DFT results

crystal, symmetry, system, method, remark, result
CuPN2, I-42d, "Mo substituting for P, 25% Mo", PBEsol+U+SOC, -, net magnetic moment of the simulation cell (spin only) 0.942 μB; maximum absolute m_orb over all atomic sites 0.045 μB
cubic KTaO₃, -, "molybdenum at the tantalum position, 1 of 8 replaced", r2SCAN, doubtful, net magnetic moment of the simulation cell (spin only) 0.333 μB; largest on-site spin moment 0.188 μB
Hg4Se3Te, Pmn21, "neutral Hg vacancy (site 1 of 3), 32-atom cell", r2SCAN, "doubtful: the moment doesn't fit the electron count, so bands are partly filled on this k-mesh", net magnetic moment of the simulation cell (spin only) 1.154 μB; largest on-site spin moment 0.062 μB
MgGaAlO₄, #8, "lead at the aluminum position (6-fold site), 1 of 8 replaced", PBEsol+U, -, net magnetic moment of the simulation cell (spin only) 0.926 μB; largest on-site spin moment 0.240 μB
double perovskite Ca₂NiWO₆, -, "nitrogen at the oxygen position (site 3 of 3), 1 of 24 replaced", r2SCAN, -, net magnetic moment of the simulation cell (spin only) 7 μB; largest on-site spin moment 1.672 μB
Mg3Cd3Zn2Se8, P-4, "neutral Cd vacancy (site 2 of 2), 32-atom cell", mBEEF, -, net magnetic moment of the simulation cell (spin only) 2 μB; largest on-site spin moment 0.296 μB
scheelite-type HfGeO₄, -, "iridium at the hafnium position, 1 of 10 replaced", BLYP, -, net magnetic moment of the simulation cell (spin only) 0.999 μB; largest on-site spin moment 0.658 μB
åkermanite-type Sr₂CuSi₂O₇, -, "nitrogen at the oxygen position (site 1 of 3), doped with 7.14% nitrogen", PBEsol+SOC, -, net magnetic moment of the simulation cell (spin only) 2.991 μB; largest on-site spin moment 0.659 μB; maximum absolute m_orb over all atomic sites 0.153 μB
CsCoC₄O₄, #82, "chlorine at the oxygen position, 1 of 16 replaced", r²SCAN+rVV10, -, net magnetic moment of the simulation cell (spin only) 1 μB; largest on-site spin moment 0.392 μB
cubic AlSb, -, "bromine at the antimony position, 1 of 16 replaced", LDA, "doubtful: the moment doesn't fit the electron count, so bands are partly filled on this k-mesh", net magnetic moment of the simulation cell (spin only) 0.996 μB; largest on-site spin moment 0.125 μB
CrNi₇, #187, "palladium at the nickel position (site 3 of 3), 1 of 21 replaced", PBEsol, doubtful, net magnetic moment of the simulation cell (spin only) 6.961 μB
normal spinel MgAl₂O₄, -, "mercury at the aluminum position, 1 of 16 replaced", PBEsol, -, net magnetic moment of the simulation cell (spin only) 1 μB; largest on-site spin moment 0.215 μB